crystal, system, functional, remark, energy of mixing from Ga2TeSe and Ga2TeS as such sheets [meV/atom]
Ga6Te3SeS2, sheet, HSE06, doubtful: it includes the strain energy of another functional's geometry, -1.845
Ga6Te3Se2S, 2D sheet, r2SCAN, doubtful: the cell and its end members may not have kept one structure, -1.877